[r2SCAN meta-GGA] double perovskite LiLa2IrO6 (010) surface, terminated by O over O, from the bulk band edges: electron affinity χ = 4.67 eV
[r2SCAN meta-GGA] La2CrN4 (100) surface [Pnma, No. 62], terminated by La over 2 N, N, Cr and LaN, from the bulk band edges: electron affinity χ = 2.49 eV
[r2SCAN meta-GGA] Gd4Zr3O12 (21-3) surface [P1, No. 1], terminated by Gd4Zr3O9 over 3 O, from the bulk band edges: electron affinity χ = 1.32 eV
[r2SCAN meta-GGA] zircon-type gadolinium vanadate (100) surface, terminated by O over GdVO2, from the bulk band edges: electron affinity χ = 4.54 eV
[r2SCAN meta-GGA] Ba3Sc2WO9 [P-3m1], (01-11) surface, ending in O over Ba3O, from the bulk band edges: electron affinity χ = 0.92 eV
[r²SCAN+rVV10] AuAlSe2 (101) surface [P42/m, No. 84], terminated by Se over AlSe, from the bulk band edges: electron affinity χ = 3.52 eV
[r²SCAN+U] BaV3O8 (100) surface [P21/m, No. 11], terminated by 2 O over O, from the bulk band edges: electron affinity χ = 5.49 eV
[HSE06 hybrid DFT] SrCu2(BO3)2 (SCBO) [I-42m, No. 121], (103) facet, terminated by SrCu2(BO3)2 over O, from the bulk band edges: electron affinity χ = 1.89 eV
[r²SCAN+rVV10] CH5B9Br5Cs (001) surface [P4/nmm, No. 129], terminated by H over C, 4 H, 4 B and 4 B, from the bulk band edges: electron affinity χ = 2.42 eV
[HSE06 hybrid DFT] BaCu2Ge2O7 (011) surface [Pnma, No. 62], terminated by half a layer of O over half a layer of O and Ge, from the bulk band edges: electron affinity χ = 3.42 eV
[HSE06 hybrid DFT] ordered Mg0.75Cd0.25Te (100) surface [P-4m2, No. 115], terminated by Mg2Te2 over MgCdTe2, from the bulk band edges: electron affinity χ = 3.37 eV
[HSE06 hybrid DFT] FeIn3Ti2O10 [P21], (100) surface, ending in O over O and 2 O, from the bulk band edges: electron affinity χ = 3.81 eV
[HSE06 hybrid DFT] CaSeO4 (calcium selenate) [Cmce, No. 64], (110) facet, terminated by O over O and CaSe, from the bulk band edges: electron affinity χ = 3.28 eV
[r²SCAN+rVV10] AgCd2InS4 (001) surface [Cm, No. 8], terminated by Ag over S, from the bulk band edges: electron affinity χ = 3.81 eV
[HSE06 hybrid DFT] Sr5As4 [Cmce], (100) surface, ending in As over 2 Sr, from the bulk band edges: electron affinity χ = 3.70 eV
[r²SCAN+U] W(PO4)F [C2/c], (001) surface, ending in PF over O, from the bulk band edges: electron affinity χ = 4.19 eV
[HSE06 hybrid DFT] ordered In0.75Ga0.25P (210) surface [P-43m, No. 215], terminated by P over 2 In, from the bulk band edges: electron affinity χ = 3.68 eV
[HSE06 hybrid DFT] ordered Cd0.25Zn0.75O (100) surface [Pmn21, No. 31], terminated by CdZnO2 over O, from the bulk band edges: electron affinity χ = 4.41 eV
[r²SCAN+rVV10] Ba2P2S6 [P21/c], (100) surface, ending in S over S and Ba, from the bulk band edges: electron affinity χ = 2.28 eV
[r²SCAN+rVV10] AgAlTeS (110) surface [I212121, No. 24], terminated by S over AgAl, from the bulk band edges: electron affinity χ = 4.24 eV
[HSE06 hybrid DFT] Li3Sr2NbN4 [Pnnm], (011) surface, ending in Li over Li and N, from the bulk band edges: electron affinity χ = 0.25 eV
[HSE06 hybrid DFT] NaBaPdH3 (10-10) surface [P63/mmc, No. 194], terminated by BaPdH over 2 H, from the bulk band edges: electron affinity χ = 1.18 eV
[HSE06 hybrid DFT] SrLaAgTe3 (010) surface [Cmcm, No. 63], terminated by Sr over 2 Te, from the bulk band edges: electron affinity χ = 2.46 eV
[r2SCAN meta-GGA] Na5CoO2S (100) surface [P4/mmm, No. 123], terminated by Na2S over Na3CoO2, from the bulk band edges: electron affinity χ = 1.32 eV